A B interstitial (B_i) in baddeleyite-type HfO2 (M_tot = 1 μ_B at q = 0, M_tot = 0 μ_B at q = -1) was studied in DD-r2SCAN (remark: one charge is never the lowest (negative U); such values missed their lab check), where its vertical photoionization energy for electron emission from charge state -1 equals 2.87 eV.